DFT results

Ba4GeSiS8 (No. 26), (010)-oriented surface, top layer Ba, then 2 S / r2SCAN+rVV10 / surface energy: 0.38 J/m²
RbNaZn2P2 (P-3m1), Zn on Na's site / r2SCAN with HSE06 band edges / unpaired electrons (charge +1): 0.00 / unpaired electrons (charge 0): 1 / unpaired electrons (charge -1): 0.00
Al4GeO8 (C2/m), F on O's site, site 4i at 0.17 0 0.22 / HSE06 / transition level above valence band (+1/-1): 4.95 eV / transition level below conduction band (+1/-1): 1.00 eV
SnSr2O4 (No. 64), neutral vacant Sn site, Sn-rich / r2SCAN / formation energy: 10.11 eV
ordered InAs0.25P0.75 (No. 215), (As_In + In_As) defect complex, charge: 0 / r2SCAN+rVV10 / energy to exchange two nearby atoms: 3.42 eV
theta-Al2O3, vacant O site adjacent to Ga incorporated on the Al sublattice / r2SCAN / metastable transition level above valence band (+1/0): 1.68 eV
4H-SiC (No. 186), Ti incorporated on the Si sublattice adjacent to F incorporated on the C sublattice / r2SCAN / binding energy (positive if they attract) (F_C(+3) + Ti_Si(0) → F_C–Ti_Si(+3)): 0.76 eV / binding energy (positive if they attract) (F_C(+1) + Ti_Si(0) → F_C–Ti_Si(+1)): 0.92 eV / binding energy (positive if they attract) (F_C(0) + Ti_Si(0) → F_C–Ti_Si(0)): 1.70 eV / binding energy (positive if they attract) (F_C(0) + Ti_Si(-1) → F_C–Ti_Si(-1)): 2.25 eV
Fe2HoGe2 (No. 139), (103)-oriented surface, top layer Fe, then Ge / r2SCAN / tensile surface stress averaged over directions: 0.8 N/m
Hf0.75V0.25N (Fm-3m), random alloy / r2SCAN / formation energy: -1.75 eV per atom
hexagonal MgRbF3 (No. 194), interstitial Mg, in the growth that favours it most / r2SCAN with HSE06 band edges (remark: further charges may be stable) / formation energy with Fermi level in mid gap: 0.40 eV
SnBa5Te6 (No. 12), vacant Te site, site 4i at 0.26 0 0.74 / r2SCAN+rVV10 with HSE06 band edges (remark: further charges may be stable) / unpaired electrons (charge +2): 0.00 / unpaired electrons (charge +1): 1 / unpaired electrons (charge 0): 0.00
ordered Ga0.875Al0.125P (No. 216), interstitial P, in the growth that favours it most / r2SCAN with HSE06 band edges / formation energy with Fermi level at valence band top (charge +1): 2.61 eV / formation energy with Fermi level at valence band top (charge 0): 3.56 eV / formation energy with Fermi level at valence band top (charge -1): 4.85 eV